With r2SCAN ΔSCF on r2SCAN+rVV10 geometries, we obtain for an O atom (bonded to C; accepting an H bond from O; one of 5 alike) of intact adsorbed Mo(CO)6 on hydroxylated monoclinic HfO2(-111), with 2.3 terminal OH, 2.3 bridging OH and 2.3 H2O per nm² (coverage 0.76 per nm²) (remark: not checked against measurements) a ΔEB(O 1s) vs. O bonded to C in gas-phase molybdenum hexacarbonyl of -0.47 eV, an initial-state part of the O 1s shift (relative to O bonded to C in gaseous hexacarbonylmolybdenum) of 0.34 eV and a final-state (screening) part of the O 1s shift (relative to O bonded to C in gaseous hexacarbonylmolybdenum) of -0.81 eV.

Calculations on an O atom (of a hydroxyl; neighbours Ga at 1.88 Å (which has 4 O), In at 2.18 Å (6 O); H at 0.969 Å; 0.97 Å from the defect) at interstitial H (charge +1; as a hydroxyl; nearest metals Ga at 2.4 Å, In at 2.6 Å, Zn at 2.7 Å, Ga at 2.9 Å and Zn at 3.4 Å) in low-density amorphous structure of InGaZnO4 at 5.24 grams per cubic centimetre with r2SCAN ΔSCF (remark: a learned potential made the glass; without the cell's charged background, about 0.2 eV higher per unit of positive charge) yield an O 1s XPS binding energy shift vs. the mean over O atoms in the defect-free film of 2.11 eV.

Calculations on an O atom (neighbours Ga at 1.91 Å (which has 5 O), Ga at 1.92 Å (4 O), Ga at 1.96 Å (4 O); 2.16 Å from the defect) at an O vacancy (charge +2; the missing O was bonded to 3 Ga; nearest metals Ga at 1.9 Å, Ga at 2.4 Å, Ga at 2.7 Å, Ga at 3.0 Å and Ga at 3.2 Å) in Ga2O3 in the amorphous phase with HSE06 ΔSCF on r2SCAN geometries (remark: not checked against measurements; a learned potential made the glass; without the cell's charged background, about 0.2 eV higher per unit of positive charge) yield an O 1s XPS binding energy shift vs. the mean over O atoms in the defect-free film of 0.70 eV.

Calculations on an O atom (bonded to 2 Si at 1.61 to 1.62 Å with an angle of 126°; 2.0 Å from the defect's centre; 5.3 Å into the amorphous SiO2 from the interface) at a Si dangling bond (backed by three O) with added F (charge 0; 4.6 Å into the amorphous SiO2 from the interface) in a stack of SiO2 on Si(110) with PBEsol ΔSCF on HSE06 geometries (remark: atoms' shifts narrowly missed their lab check; one small model of the interface) yield an O 1s core-level shift with respect to the mean binding energy in the interior of a-SiO2 without the defect of 0.10 eV, an O 1s core-level shift in the initial-state approximation, relative to the average for atoms inside the amorphous SiO2 in the absence of the defect of 0.05 eV and a core-hole screening part of the oxygen 1s XPS peak shift from the mean position inside the defect-free amorphous SiO2 layer of 0.05 eV.